DFT results

cubic rhodium silicide (RhSi) [No. 198], off-center N on the Si site
functional: r2SCAN meta-GGA
remark: not checked against measurements
formation energy relative to that of N's most stable site (extreme Rh-rich limit, where a native defect costs no energy): 0.00 eV
formation energy relative to that of N's most stable site (extreme Si-rich limit, where a native defect costs no energy): 2.27 eV
formation energy relative to that of N's most stable site (chemical potentials midway between their two extremes): 0.47 eV

cubic trinickel silicide (Ni3Si) [No. 221], off-center N on the Si site
functional: RPBE
remark: not checked against measurements
formation energy relative to that of N's most stable site (extreme Ni-rich limit, where a native defect costs no energy): 0.12 eV
formation energy relative to that of N's most stable site (extreme Si-rich limit, where a native defect costs no energy): 1.74 eV
formation energy relative to that of N's most stable site (chemical potentials midway between their two extremes): 0.93 eV

cubic nickel monoaluminide (NiAl) [No. 221], interstitial nitrogen atom
functional: RPBE
remark: not checked against measurements
formation energy relative to that of N's most stable site (extreme Ni-rich limit, where a native defect costs no energy): 0.03 eV
formation energy relative to that of N's most stable site (extreme Al-rich limit, where a native defect costs no energy): 0.94 eV
formation energy relative to that of N's most stable site (chemical potentials midway between their two extremes): 0.48 eV